Simulation summary

## CaIn2Se4 (I422)
DFT-LDA results
heat of formation: -0.88 eV atom⁻¹